Simulation summary

* Mg1 Te3 Zn2 in Pmm2, neutral Mg vacancy (V_Mg), 24-atom supercell: PBE+D3(BJ) (remark: doubtful: the moment doesn't fit the electron count, so bands are partly filled on this k-mesh) calculated widest band gap in the vicinity of the Fermi level 1.050 eV, calculated HOMO-LUMO energy gap ΔEHL 0.000 eV